Computed values

O2 adsorbed on amorphous SiO2 functionalized with Si-CH3 groups at 4.1 per nm², coverage 0.69 per nm², reacted: CH3O2 (with CH3 from the surface, on Si) / rev-vdW-DF2//r2SCAN+rVV10 (remark: not checked against measurements; one small patch, and a learned potential made the glass; other products may be lower) / reactive adsorption energy E_ads vs. gas-phase adsorbate (more negative = stronger binding) -1.70 eV
MoF6 adsorbed on the clean α-Al2O3(0001) surface, coverage 0.73 per nm², reacted: split into MoF4 (on Al and O) and 2 × F (on Al), 2 Mo-F bonds opened / ωB97M-V//r2SCAN+rVV10 (remark: not checked against measurements; other products may be lower) / reactive adsorption energy E_ads vs. gas-phase adsorbate (more negative = stronger binding) -3.94 eV
trifluoroacetylacetone (enol) adsorbed on amorphous HfO2 with 6.7 OH per nm², coverage 0.84 per nm², reacted: split into C5H4O2F3 (on Hf) and H (on O), 1 O-H bond opened / ωB97M-V//r2SCAN+rVV10 (remark: not checked against measurements; one small patch, and a learned potential made the glass; other products may be lower) / reactive adsorption energy E_ads vs. gas-phase adsorbate (more negative = stronger binding) -2.02 eV
Al(NMe2)3 adsorbed on Si(100)-(2×1), with one Cl on each dimer atom, coverage 0.85 per nm², reacted: AlC6H18N3Cl (with Cl from the surface, on Si) / rev-vdW-DF2//r2SCAN+rVV10 (remark: not checked against measurements; counts from the monomer, though the vapour can be largely dimers; other products may be lower) / reactive adsorption energy E_ads vs. gas-phase adsorbate (more negative = stronger binding) -0.75 eV
SiCl4/Ge(100) adsorption system, bare p(2×2) substrate with buckled dimers, coverage 0.78 per nm², reacted: split into SiCl3 (on Ge) and Cl (on Ge), 1 Si-Cl bond opened / RPBE-D3//r2SCAN+rVV10 (remark: the same calculation in r2SCAN+rVV10 missed its lab check; other products may be lower) / reactive adsorption energy E_ads vs. gas-phase adsorbate (more negative = stronger binding) -1.49 eV
B2H6 adsorbed on the clean AlN(10-10) surface, coverage 1.08 per nm², reacted: 1 of its B on 1 N, 1 of its B on 1 Al, rearranged, and in the adsorbate 1 B-H bond opened / ωB97M-V//r2SCAN+rVV10 (remark: not checked against measurements; other products may be lower) / reactive adsorption energy E_ads vs. gas-phase adsorbate (more negative = stronger binding) -2.53 eV
HCl + bare rutile TiO2(110) system, coverage 0.87 per nm², reacted: split into Cl (on Ti) and H (on O), 1 Cl-H bond opened / RPBE-D3//r2SCAN+rVV10 (remark: not checked against measurements; depends on the slab's thickness) / reactive adsorption energy E_ads vs. gas-phase adsorbate (more negative = stronger binding) -1.27 eV
Br2 on clean Ru(0001), coverage 0.99 per nm², reacted: split into 2 × Br (on Ru), 1 Br-Br bond opened / rev-vdW-DF2 (remark: the same calculation in r2SCAN+rVV10 missed its lab check) / reactive adsorption energy E_ads vs. gas-phase adsorbate (more negative = stronger binding) -5.06 eV
WCl5/NiSi(010), clean surface, Pnma setting (b shortest), coverage 0.89 per nm², reacted: split into WCl4 (on Ni and Si) and Cl (on Si), 1 W-Cl bond opened / rev-vdW-DF2 (remark: not checked against measurements; the thin slab distorts; the surface is metastable, as it has a lower form; other products may be lower) / reactive adsorption energy E_ads vs. gas-phase adsorbate (more negative = stronger binding) -3.36 eV
EtCOOH adsorbed on Si0.5Ge0.5(100)-(2×1), with one H on each dimer atom, coverage 0.82 per nm², reacted: C3H7O2 (with H from the surface, on Si) / ωB97M-V//r2SCAN+rVV10 (remark: not checked against measurements; one random arrangement of the alloy; other products may be lower) / reactive adsorption energy E_ads vs. gas-phase adsorbate (more negative = stronger binding) -1.25 eV
trisilylamine adsorbed on bare θ-TaN(0001), ending in Ta, coverage 1.12 per nm², reacted: split into Si3NH7 (on Ta) and 2 × H (on Ta), 2 Si-H bonds opened / rev-vdW-DF2 (remark: the same calculation in r2SCAN+rVV10 missed its lab check; the surface is metastable, as it has a lower form; other products may be lower) / reactive adsorption energy E_ads vs. gas-phase adsorbate (more negative = stronger binding) -8.86 eV
InMe3 adsorbed on hydroxylated wurtzite ZnO(0001), with 5.6 bridging OH per nm², coverage 0.92 per nm², reacted: split into InC2H6 (on O) and CH3 (on Zn), 1 In-C bond opened / HSE06-D3//r2SCAN+rVV10 (remark: not checked against measurements; the slab has an unscreened polarization field; other products may be lower) / reactive adsorption energy E_ads vs. gas-phase adsorbate (more negative = stronger binding) -2.29 eV